Computed values

Crystal; Space group; System; Functional; Result
Mg2VI6; C2/m; sheet, 2 layers; r²SCAN+D3(BJ); "avg. NN distance rNN 2.883 Å; thickness excluding van der Waals radii 10.26 Å; average spacing between adjacent layers 6.888 Å"
(311) K2Pt surface; Fm-3m; 11.3 Å film; HSE; "avg. NN distance rNN 3.103 Å; film thickness t from the outermost nuclear positions 10.05 Å; closest atom–atom distance 2.924 Å"
HfZrBiSb; -; (11-20) film, about 10 Å thick, with As for the outermost Bi; GGA-PBEsol; "avg. NN distance rNN 2.757 Å; thickness excluding van der Waals radii 8.716 Å; nearest-neighbour separation between a substitutional atom and the host film 2.652 Å"
TiTe; Pnma; (100) surface, 10.1 Å film; r²SCAN; "avg. NN distance rNN 2.749 Å; film thickness t from the outermost nuclear positions 9.759 Å; closest atom–atom distance 2.688 Å"
IrRhCoCu; P3m1; (11-20) surface, 5.3 Å film; GGA-PBEsol; "avg. NN distance rNN 2.446 Å; film thickness t from the outermost nuclear positions 3.909 Å; closest atom–atom distance 2.392 Å"
Cu8Sn; I4/mmm; (110) surface, 11.0 Å film; r²SCAN; "avg. NN distance rNN 2.512 Å; film thickness t from the outermost nuclear positions 9.212 Å; closest atom–atom distance 2.474 Å"
(110) RhPtCu4 surface; P4/mmm; 7.7 Å film; r²SCAN; "avg. NN distance rNN 2.489 Å; film thickness t from the outermost nuclear positions 5.769 Å; closest atom–atom distance 2.431 Å"
(100) Cu2GeSeTe2 surface; Imm2; 8.5 Å film; r²SCAN; "avg. NN distance rNN 2.427 Å; film thickness t from the outermost nuclear positions 6.594 Å; closest atom–atom distance 2.341 Å"
Ge4C; -; (11-20) film, about 7 Å thick ({110} on the underlying cubic axes), with Sn for the outermost Ge; GGA-PBEsol; "avg. NN distance rNN 2.188 Å; thickness excluding van der Waals radii 7.324 Å; nearest-neighbour separation between a substitutional atom and the host film 2.664 Å"
(010) strontium metasilicate surface; Pna21; 16.9 Å film; HSE; "avg. NN distance rNN 1.766 Å; film thickness t from the outermost nuclear positions 15.01 Å; closest atom–atom distance 1.577 Å"
tetragonal bismuth oxide bromide; -; isolated sheet, 1 layer; HSE06+D3; "avg. NN distance rNN 2.602 Å; thickness excluding van der Waals radii 5.709 Å; lattice parameter along the a axis 3.887 Å"
Fe7Ir; I4/mmm; (100) surface, 8.0 Å film; r²SCAN; "avg. NN distance rNN 2.475 Å; film thickness t from the outermost nuclear positions 6.196 Å; closest atom–atom distance 2.431 Å"
(100) Pd2Te2SeS surface; P21; 12.2 Å film; GGA-PBEsol; "avg. NN distance rNN 2.417 Å; film thickness t from the outermost nuclear positions 11.46 Å; closest atom–atom distance 2.269 Å"
Zr5NO2; -; (110) thin film, about 10 Å thick (on the ordered crystal's own axes), with C for the outermost O; GGA-PBEsol; "avg. NN distance rNN 2.164 Å; thickness excluding van der Waals radii 8.922 Å; nearest-neighbour separation between a substitutional atom and the host film 2.089 Å"
Nb3V4Sn2; P-3m1; (11-20) surface, 9.0 Å film; r²SCAN; "avg. NN distance rNN 2.596 Å; film thickness t from the outermost nuclear positions 7.114 Å; closest atom–atom distance 2.460 Å"
(0001) americium(III) chloride surface; P63/m; 4.1 Å film; GGA-PBEsol; "avg. NN distance rNN 2.707 Å; film thickness t from the outermost nuclear positions 2.938 Å; closest atom–atom distance 2.707 Å"
TiTa2WN4; P3m1; (11-20) surface, 7.2 Å film; r²SCAN; "avg. NN distance rNN 2.093 Å; film thickness t from the outermost nuclear positions 5.728 Å; closest atom–atom distance 1.980 Å"
(100) Ag4Al5 surface; I4/mmm; 4.3 Å film; r²SCAN; "avg. NN distance rNN 2.721 Å; film thickness t from the outermost nuclear positions 2.802 Å; closest atom–atom distance 2.704 Å"
(100) La4CoBi2 surface; I4/mmm; 7.4 Å film; r²SCAN; "avg. NN distance rNN 2.923 Å; film thickness t from the outermost nuclear positions 5.716 Å; closest atom–atom distance 2.402 Å"
Zr5FePt2; Pbam; (100) surface, 10.7 Å film; r²SCAN; "avg. NN distance rNN 2.524 Å; film thickness t from the outermost nuclear positions 9.567 Å; closest atom–atom distance 2.234 Å"
(311) tellurium surface; Pm-3m; 10.5 Å film; r²SCAN; "avg. NN distance rNN 3.009 Å; film thickness t from the outermost nuclear positions 9.116 Å; closest atom–atom distance 2.900 Å"
Sc5Co; C2/m; (100) surface, 10.1 Å film; r²SCAN; "avg. NN distance rNN 2.745 Å; film thickness t from the outermost nuclear positions 8.277 Å; closest atom–atom distance 2.580 Å"
(110) BaScZn2 surface; P4/mmm; 10.0 Å film; r²SCAN; "avg. NN distance rNN 2.911 Å; film thickness t from the outermost nuclear positions 8.896 Å; closest atom–atom distance 2.650 Å"
(100) hafnium germanate surface; P4/nbm; 5.1 Å film; HSE; "avg. NN distance rNN 1.830 Å; film thickness t from the outermost nuclear positions 4.298 Å; closest atom–atom distance 1.775 Å"